crystal & case & method & principal ¹⁷O hyperfine value (smallest in size) [MHz] & principal ¹⁷O hyperfine value (middle in size) [MHz] & principal ¹⁷O hyperfine value (largest in size) [MHz] & core-polarization part of the isotropic ¹⁷O hyperfine coupling [MHz] \\
\hline
monoclinic zirconia & rhodium atom occupying a zirconium lattice site, charge 0, spin 1/2, about C1 symmetry, nucleus: O with 1 Rh at 1.90 Å and 2 Zr at 2.10 to 2.19 Å, 1.9 Å from the atom with the most spin & HSE06 & 9.62 & 12.0 & -57.7 & 17.7 \\
baddeleyite-type hafnium oxide & pair made of a tungsten atom occupying a hafnium lattice site and a calcium atom occupying a hafnium lattice site, charge -2, spin 1, about C1 symmetry, nucleus: O with 1 W at 1.97 Å, 1 Hf at 2.00 Å and 1 Ca at 2.34 Å, 1.97 Å from the atom with the most spin & HSE06 & 1.88 & -4.99 & 5.51 & 1.86 \\